Calculated properties

Within RPBE ΔSCF on r2SCAN+rVV10 geometries, a surface Rh atom (bonded to 9 Rh, and to Cl and Mo of the adsorbate; 0.1 Å above the adsorbate-free surface's top heavy atom) beside intact adsorbed MoO2Cl2 on adsorbate-free Rh(111) (surface coverage 1.01 nm⁻²) (remark: its lab check passed, but had no case like this; at best metastable, as a reacted form is lower) is found to have a core-level Rh 3d5/2 binding energy (from the Fermi level, calibrated to one measured line) of 307.16 eV and a core-level Rh 3d5/2 binding-energy shift (relative to the substrate's own line) of -0.06 eV.